First-principles data

## Zr4GaSiC2 (space group #187)
PBEsol results
calculated band gap: 0.00 eV

## NaTaO3 (space group Pnma), at 3 GPa
r2SCAN results
calculated band gap: 2.88 eV
lab value: NaTaO3 (perovskite, Pnma) at ambient pressure: band gap 4.0 eV (powder, solid-state synthesis at 850 °C)

## Cd2Zn3Se5 (space group #119), under biaxial strain of +3.6% in the (001) plane
RS-DDH results
calculated band gap: 1.71 eV

## RbSrCl3 (space group #127)
HSE06 results
calculated band gap: 6.25 eV

## AgC2N3 (space group #62), under biaxial strain of +2.4% in the (100) plane
HSE12s results
calculated band gap: 5.00 eV

## CaLa2ZrO6 (space group #148)
LDA results
calculated band gap: 4.14 eV

## U4B3C5 (space group #25), +1.2% [100] uniaxial strain
HSE06 results
calculated band gap: 0.00 eV

## V5MnOs4 (space group #123), fixed V5MnFe4 cell
HSE06 results
calculated band gap: 0.00 eV

## FePdS2 (space group #187), under uniaxial strain of -3% in the [0001] direction, other dimensions fixed
PBEsol+DMFT results
calculated band gap: 0.00 eV

## Cs2NaLaBr2Cl4 (space group #139)
PBEsol results
calculated band gap: 4.64 eV

## ZrSn3Se8 (space group #8)
rev-vdW-DF2 results
calculated band gap: 0.00 eV

## Ti2NbAl9 (space group #12), under biaxial strain of +3% in the (001) plane
PBEsol results
calculated band gap: 0.00 eV